reaction Hf(MeCp)(CH3)* → Hf(CH3)* + (MeCp)* on Si-terminated HfSi(210) (axes b < c < a); RPBE//rev-vdW-DF2 (remark: this method puts whole depositions too far uphill); reaction energy relative to isolated adsorbed species, without coadsorbate interactions: 1.61 eV